DFT results

compound  space group  system  theory  remark  electron affinity χ [eV]
CoC₄N₂H₄Cl₂  #65  nanosheet, 1 layer  HSE06  -  3.73
La₃NPBi  #11  (110) face, 7.7 Å film  WC  -  2.50
ordered MoS₀.₅Se₀.₅Te  -  nanosheet  HSE06+SOC  doubtful  3.73
GaNbO₄  #30  (110) face, 8.5 Å film  PBEsol  -  5.18
Be₃ZnO₄  #121  (100) face, 10.0 Å film  MS0  -  5.96
KAg₂SbSe₄  #121  (100) face, 14.0 Å film  PBEsol  -  4.24
Ga2GeSe  I-42d  (110) surface, 8.1 Å film  PBEsol  -  4.02
ordered ZrS₀.₅Se₀.₅Te  #6  nanosheet, 3 layers  HSE06+D3(BJ)  doubtful  4.79
TlCdInBr₆  #149  (112̄0) face, 14.0 Å film  HISS  -  3.87
CdI2-type CoBr₂  -  nanosheet, 2 layers  rVV10  -  5.78
ordered In₀.₂₅Ga₀.₂₅Al₀.₅P₀.₅Sb₀.₅  #8  (010) face, 4.1 Å film  HSE06@PBE  -  3.39
MgZn₂Se₃  #119  (100) face, 6.1 Å film  vdW-DF3-opt1  -  3.96